Simulation summary

Calculations on Hf in MER-type silica with 0 Ge with PBE-D4 yield an Eb(H2O) of 83.2 kJ/mol, a calculated density of 1.89 g/cm3 and a maximum free sphere diameter Df of 2.7 Å.